DFT results

SrO(100) deposited on Y2MoO6(010) / r2SCAN+rVV10 with HSE06 band edges / VBM of SrO relative to Y2MoO6: 0.0174 eV / CBM of SrO relative to Y2MoO6: 1.46 eV
SiSe2(110) deposited on cubic ZnS(110) / r2SCAN+rVV10 with HSE06 band edges / VBM of SiSe2 relative to ZnS: 0.0232 eV / CBM of SiSe2 relative to ZnS: -0.724 eV